## ordered InTe$_{0.5}$Se$_{0.25}$S$_{0.25}$ in No. 156, ε$_{biax}$ = -1.5% in the (0001) plane
PBE+D3(BJ) results
mean atomic volume: 31.0 A^3/atom